| Crystal | Symmetry | Case | Method | Remark | ΔH_f [eV atom⁻¹] |
|---|---|---|---|---|---|
| Mn2NiO8 | P-3 | nanosheet, thickness 1 layer | r2SCAN+rVV10 | - | -1.16 |
| GaY9Zn2 | Cmmm | - | r2SCAN | - | -0.23 |
| Cs2Pd3S4 | Fmmm | - | r2SCAN | - | -0.92 |
| MgScRhZn | F-43m | - | HSE06 | doubtful: it includes the strain energy of another functional's geometry | -0.59 |
| Ag3Ba2In4Li | P-4m2 | - | PBEsol | - | -0.31 |
| Pb2CdI6 | P-31m | sheet, 1 layer | r2SCAN+D3(BJ) | - | -0.91 |
| NbMoGe4 | C2/m | - | PBEsol | - | -0.31 |
| Al4FeY | Pmma | - | HSE06 | doubtful: it includes the strain energy of another functional's geometry | -0.29 |
| Au3In2Bi | Cmcm | - | GAM | doubtful: it includes the strain energy of another functional's geometry | 0.10 |
| In4Al2N3AsP2 | R3 | - | HSE06 | doubtful: it includes the strain energy of another functional's geometry | -0.09 |
| S2Sc3Te2 | C2/m | - | HSE06 | doubtful: it includes the strain energy of another functional's geometry | -1.78 |
| GaNZr3 | Cmcm | - | LDA | doubtful: it includes the strain energy of another functional's geometry | -1.30 |
| Ni5O8 | C2/m | - | r2SCAN | not the ground state | -1.02 |
| Al5Rh4Ta | P4/mmm | - | SG4 | doubtful: it includes the strain energy of another functional's geometry | -0.90 |
| PdTe8TiZr2 | Pm | nanosheet, thickness 1 layer | rVV10 | - | -0.49 |
| TiPtO4 | I41md | - | SevenNet-0 (machine-learned potential) | - | -1.78 |
| Bi3SbSe2Te4 | Pm | - | BLYP+D3 | doubtful: it includes the strain energy of another functional's geometry | -0.25 |
| Ni2In-type FeGeNi | - | - | PBEsol | not the ground state | -0.21 |
| Ge3Sc2Si3 | C2/m | - | PBEsol | - | -0.46 |
| B3IrNb | Cmcm | - | mBEEF | doubtful: it includes the strain energy of another functional's geometry | -0.45 |
| O6ThTiZr | Cm | - | PBEsol | - | -3.49 |
| Al4As3P | P3m1 | - | SCAN+rVV10 | doubtful: it includes the strain energy of another functional's geometry | -0.61 |
| Mo2PdV3 | P4/mmm | - | SOGGA | doubtful: it includes the strain energy of another functional's geometry | -0.10 |
| BaSr3Bi2S | I4mm | - | r2SCAN | - | -1.48 |